PBEsol (partly with r2SCAN force constants) + T-matrix and Boltzmann transport gives a Ba substitutional on Ga in zinc-blende gallium monoarsenide (space group No. 216) (charge state -1, off-center Ba, free-carrier scattering neglected, defect concentration 1×10²⁰ cm⁻³) (remark: the same calculation in r2SCAN missed its lab check on dopants that give free carriers; the defect's scattering is probably a little low; from a small supercell, whose images affect the defect strongly; rough, as an atom is too loosely held to be harmonic) a loss of lattice thermal conductivity (LTC) at 300 K of 68 % and an excess thermal resistivity at 300 K of 59 m K/kW.
r2SCAN ΔSCF on r2SCAN+rVV10 geometries gives a C atom (in C5MoO5; bonded to O and Mo; C-O 1.15 Å, C-Mo 2.04 Å; one of 4 alike) of the adsorbed product of the step Mo(CO)6 → Mo(CO)5* + CO on α-cristobalite SiO<sub>2</sub>(101) surface with 4.9 single silanol groups per nm² (surface coverage 0.61 nm⁻²) (remark: its lab check passed, but had no case like this; the product may have lower forms) a C 1s core-electron binding energy (CEBE) from the adsorbate-free substrate's vacuum level on a scale anchored to one measured line of 292.28 eV.
ωB97X-D3(BJ) predicts that the gas-phase oxidative addition MoCp(CO)(NO) + SiH2Cl2 → Mo(SiH2Cl)CpCl(CO)(NO) has a Hirshfeld charge on Mo in the product of 0.37 e.
r2SCAN gives nitrogen substituting for oxygen in amorphous indium gallium zinc oxide (In:Ga:Zn = 2:1:2) (charge +1, as N bonded to an O, with O bonded to Ga at 2.00 Å, In at 2.16 Å, and N bonded to Ga at 1.88 Å, Ga at 1.91 Å) (remark: a learned potential made the glass) an O-N bond length of 1.506 angstrom, a largest harmonic vibrational wavenumber with only the defect atoms free to move of 832 1/cm, an AIM charge q(O) of that atom of -0.90 e and an AIM charge q(N) of that atom of -0.91 e.
r2SCAN predicts that a-In<sub>2</sub>O<sub>3</sub>:Cl_i (charge -1, as a chloride ion, with Cl bonded to In at 2.67 Å, In at 2.73 Å, In at 2.75 Å, In at 2.77 Å, In at 2.90 Å) (remark: a learned potential made the glass) has a largest harmonic vibrational wavenumber with only the defect atoms free to move of 278 1/cm and an AIM charge q(Cl) of that atom of -0.69 e.
HSE06 at r2SCAN's lattice gives S on Si's site next to interstitial F in diamond cubic Si (space group Fd-3m) (charge +1, C1 symmetry) a F–Si bond length at the defect (64-site supercell, single k-point) of 1.614 angstrom and a mean bond length d_S–Si from the defect S to its 3 nearest Si atoms (64-atom host supercell, 1×1×1 k-mesh) of 2.296 angstrom.
r2SCAN ΔSCF on r2SCAN+rVV10 geometries gives a surface Ru atom (bonded to 6 Al and 4 Ru, and to C of the adsorbate; 0.1 Å above the adsorbate-free surface's top heavy atom; Ru-Al 2.53 to 2.67 Å, Ru-Ru 2.93 to 3.08 Å, Ru-adsorbate C 1.87 Å) beside reacted W(CO)6 (split into C4O4W (on Al and Ru) and 2 × CO (on Ru)) on bare, unpassivated (110) RuAl (surface coverage 1.00 nm⁻²) (remark: its lab check passed, but had no case like this; its calibration, in a metal, may not carry over; other products may be lower) an E<sub>B</sub>(Ru 3d5/2) (E<sub>F</sub> = 0, calibrated to one experimental line) of 279.25 eV.
r2SCAN ΔSCF on r2SCAN+rVV10 geometries gives a C atom (bonded to 3 H and C; one of 3 alike) of intact adsorbed AlEt3 on bare, unpassivated (100) TiN (surface coverage 0.86 nm⁻²) (remark: not checked against measurements; the hole is probably overscreened in this small cell) a core-level C 1s binding-energy shift (relative to C bonded to 3 H and C in gaseous AlEt3, after adding the adsorbate-free surface's work function) of -1.94 eV and a final-state (screening) part of the C 1s shift (relative to C bonded to 3 H and C in gaseous AlEt3, after adding the adsorbate-free surface's work function) of -1.81 eV.
r2SCAN gives a Ga atom (bonded to 4 O; 3.45 Å from the defect) at an O vacancy (charge +2; the missing O was bonded to 3 In and 1 Ga; nearest metals Ga at 2.2 Å, In at 2.2 Å, In at 2.3 Å, In at 2.6 Å and Ga at 3.4 Å) in amorphous InGaZnO<sub>4</sub> (a-InGaZnO<sub>4</sub>) (remark: not checked against measurements; a learned potential made the glass; without the cell's charged background, about 0.2 eV higher per unit of positive charge; with the core hole its sign may differ) an initial-state Ga 1s core-level binding energy shift relative to the Ga average in the defect-free film of 0.00 eV and an initial-state contribution to the Ga 1s binding energy shift, referenced to the same atom with no defect present of 0.09 eV.
RPBE ΔSCF on r2SCAN+rVV10 geometries predicts that a C atom (bonded to H, 2 C and Mg; one of 5 alike) of intact adsorbed MgCp2 on (111) surface of iridium with 25% of its fcc hollows occupied by oxygen in a 2×2 superstructure (surface coverage 0.98 nm⁻²) (remark: not checked against measurements; partly dissociated, with a bond stretched by over 18%) has a core-level C 1s binding-energy shift (relative to C bonded to H, 2 C and Mg in gaseous MgCp2, after adding the adsorbate-free surface's work function) of -0.57 eV.
RPBE//rev-vdW-DF2 gives the reaction WF6(g) + 3 H2(g) → W(s) + 6 HF(g) (remark: this method missed its lab check, putting depositions too far uphill) a reaction energy (electronic) of 2.48 eV, a reaction free energy at 200 °C with each gas at 1 bar of 1.27 eV, a reaction free energy at 300 °C with each gas at 1 bar of 0.95 eV and a reaction free energy at 400 °C with each gas at 1 bar of 0.62 eV.
r2SCAN ΔSCF on r2SCAN+rVV10 geometries gives a Cl atom (in Cl3Zr; bonded to Zr) of reacted ZrCl4 (split into Cl3Zr (on Hf and O) and Cl (on Hf)) on hydroxylated monoclinic HfO2(-111), with 2.3 terminal OH and 2.3 bridging OH per nm² (coverage 0.76 per nm²) (remark: its lab check passed, but had no case like this; other products may be lower) a Cl 2p3/2 core-electron binding energy (CEBE) from the adsorbate-free substrate's vacuum level on a scale anchored to one measured line of 203.32 eV.
rev-vdW-DF2 predicts that a parallel bilayer of H-MoTe2 midway between AbA BcB and AbA CaC stacking (sites lettered from the bottom, anions in capitals) (remark: not checked against measurements; sensitive to the choice of valence shells) has a stacking energy relative to AbA BcB of 22.48 meV per unit cell and a vdW gap d<sub>vdW</sub> (atomic plane to atomic plane) of 3.591 angstrom.
r2SCAN+rVV10 predicts that wurtzite AlN with B on 6.25% of the cation sites (stress-free, one quasi-random Al45B3N48 cell) has a density of 3.300 g cm⁻³, an effective polar-mode frequency perpendicular to the c-axis of 673 1/cm and an ω<sub>eff</sub>,∥ of the polar phonons (∥ c) of 624 1/cm.
ωB97X-D3(BJ) predicts that gaseous SnCl(OEt)⁺ (doublet, cation of: chloro(ethoxo)tin) has a zero-point energy of 1.837 eV.
r2SCAN-D4//ωB97X-D3(BJ) gives the gas-phase ion-pair formation e⁻ + Sn(CH2Ph)Cl3 → Sn(CH2Ph)Cl2⁺ + Cl⁻ + e⁻ (remark: not checked against measurements) a 0 K thermochemical limit for the reaction of 7.47 eV.